[rev-vdW-DF2] dissociation of adsorbed cyclo[CH(O)CHCHCHCH] into adsorbed Cp and O on Ir(100) (remark: this method missed its lab check): activation barrier from the adsorbed reactant = 0.61 eV
[RPBE//rev-vdW-DF2] the reaction HCN* → CN* + H* on Rh(100): activation barrier from the adsorbed reactant = 0.66 eV, energy of the transition state relative to the gas-phase reactant = -0.74 eV
[optB88-vdW//rev-vdW-DF2] the reaction N2H4* → NH2NH* + H* on Ru(0001) precovered with 3.1 Me-amd per nm², 1.59 nm² cell, Me-amd: N,N'-dimethylacetamidinate (remark: the same calculation in rev-vdW-DF2 missed its lab check on clean surfaces' barriers): activation barrier from the adsorbed reactant = 0.85 eV, reverse activation barrier from the separately adsorbed products = 1.60 eV